First-principles data

[hybrid DFT (HSE06)] Fe6Ge2P (space group P-62m), (10-10) surface, 10.9 Å film: net magnetic moment μ = 1.71 Bohr magnetons per atom
[DFT (r2SCAN)] AgY2NaSe4 (space group #10), Mg_Ag defect, 1 in 4: ΔE_sub = -1.04 eV
[DFT (PBEsol)] GaCo2Fe3 (space group #12): density of states within about 0.4 eV of the Fermi energy = 0.859 states/eV per atom, spin polarisation in the vicinity of the Fermi level = -37.72 %, maximum local spin moment = 2.431 Bohr magnetons
[MACE-MPA-0 (machine-learned potential)] SnTiScN (space group #186): bulk modulus B_0 = 108 GPa
[DFT (PBEsol)] IrZrHf2N (space group #63), (110)-oriented surface, 12.4 Å film: density of states within about 0.2 eV of the Fermi energy = 0.632 states/eV per atom
[r2SCAN+D3(BJ)-ATM] Al4GaCu7 (space group #2), neutral Cu_Al defect (next to 4 Al and 8 Cu), 24-atom cell, from the pure elements (remark: doubtful): energy of formation = 0.07 eV
[DFT (r2SCAN)] TaZrK2O6 (space group #225), Sn_Zr defect, 1 in 4: ΔE_sub = 5.84 eV
[optB88-vdW] Al2Sr3Ge2 (space group #71), (010)-oriented surface, 12.0 Å film (remark: doubtful: it includes the strain energy of another functional's geometry): surface energy σ = 1.06 J/m²
[HISS] GaCoFeCr (space group #216), (110)-oriented surface, 8.0 Å film (remark: doubtful): work function Φ = 4.77 eV
[hybrid DFT (HSE06)] Mo2WTiSi8 (space group #123), Fe_Mo defect, 1 in 8: density of states within about 0.4 eV of the Fermi energy = 0.150 states/eV per atom
[rSCAN] Ge2STe (space group P21/m) (remark: doubtful: it includes the strain energy of another functional's geometry): enthalpy of formation = -0.08 eV/atom
[DFT (PBEsol)] Zr6C5 (space group #12), neutral Va_C defect (site 3 of 3), 33-atom cell: density of states within about 0.4 eV of the Fermi energy = 0.343 states/eV per atom
[DFT (r2SCAN)] Al2Y4O (space group #139): length of lattice vector a = 4.583 angstrom, unit-cell parameter c = 16.07 angstrom, mass per unit volume = 4.187 g cm⁻³, mean NN distance = 2.654 angstrom, minimum distance between any two atoms = 2.291 angstrom
[rMS-RPBEl] Sn2Sc3Zr3 (space group #69): density of states within about 0.4 eV of the Fermi energy = 1.227 states/eV per atom, E_mix (ref. Sc3Sn and Zr3Sn, both Pm-3m) = 10.56 meV/atom
[optB86b-vdW] AlCo2Ge (space group #225), neutral Al_Ge defect, 32-atom cell, from the pure elements (remark: doubtful: it includes the strain energy of another functional's geometry): energy of formation = -1.23 eV
[r2SCAN+SOC] CoAsS (space group Pmn21) (remark: doubtful: the gap is so narrow that the bands may be crossed or inverted): computed band-gap energy = 0.06 eV; vs experiment: CoAsS (cobaltite, Pca21): band gap = 0.6 eV (298 K)
[DFT (r2SCAN)] Ti2Nb2In, (010) film, about 11 Å thick (on the ordered crystal's own axes), with Sn for the outermost In (remark: doubtful: the cell isn't fully relaxed): density of states within about 0.2 eV of the Fermi energy = 0.924 states/eV per atom, spin polarisation in the vicinity of the Fermi level = 27.08 %, maximum local spin moment = 1.267 Bohr magnetons
[r2SCAN+rVV10+SOC] AuCuSi (space group F-43m), (110) surface, 8.1 Å film: surface energy σ = 1.18 J/m²
[WC] RhTiAs, (110) slab, about 8 Å thick (on the ordered crystal's own axes), with Sb for the outermost As: computed band-gap energy = 0.00 eV
[DFT (r2SCAN)] Ru7Co (space group P-6m2), (11-20) surface, 6.7 Å film: net magnetic moment μ = 0.64 Bohr magnetons per atom
[DFT (PBEsol)] cadmium germanium diphosphide chalcopyrite, Na_Cd defect, 1 in 10: ΔE_sub = 1.02 eV
[hybrid DFT (HSE06)] La3Cu2Sn2 (space group Immm), (100) surface, 8.8 Å film: density of states within about 0.2 eV of the Fermi energy = 0.497 states/eV per atom, spin polarisation in the vicinity of the Fermi level = 38.56 %, maximum local spin moment = 0.181 Bohr magnetons
[PET-OMat-S (machine-learned potential)] Ca3Mg2Al (space group Cmmm), neutral Ca vacancy (next to 3 Al, 6 Ca and 5 Mg), 36-atom cell, from the pure elements: energy of formation = 1.40 eV
[PBEsol+D3] AuLaSrSTe2 (space group #63), Na_Sr defect, 1 in 6 (remark: doubtful: the cells may differ in a second way, such as a distortion that only some of them made, so their differences needn't come from the stated change): computed largest gap near E_F = 0.885 eV, computed gap between the highest occupied and lowest unoccupied levels = 0.000 eV
[MS1] Ni2Rh2AsP (space group #99), Sb_As defect, 1 in 4: density of states within about 0.4 eV of the Fermi energy = 0.212 states/eV per atom
[HSEsol] HfNb2B4 (space group Immm), (100) surface, 7.9 Å film: computed band-gap energy = 0.00 eV
[DFT (LDA)] AlAg6 (space group #148): density of states within about 0.2 eV of the Fermi energy = 0.304 states/eV per atom
[PET-OMat-S (machine-learned potential)] Rh5ZrSi (space group #123), neutral Rh_Si defect, 28-atom cell, from the pure elements: energy of formation = 3.74 eV
[optB88-vdW] CdCuAgSiTe4 (space group #82), Ga_Cd defect, 1 in 5 (remark: doubtful): total magnetization of the cell = 0.215 Bohr magnetons, maximum local spin moment = 0.037 Bohr magnetons
[DFT (r2SCAN)] dititanium carbide (space group #62): density of states within about 0.4 eV of the Fermi energy = 0.640 states/eV per atom
[DFT (r2SCAN)] L12 Pd3Mn, (111)-oriented surface, 6.7 Å film (remark: doubtful: it includes the strain energy of another functional's geometry): surface energy σ = 1.51 J/m²
[DFT (r2SCAN)] Ba2Al2P2N (space group I4/mmm): density of states within about 0.4 eV of the Fermi energy = 0.267 states/eV per atom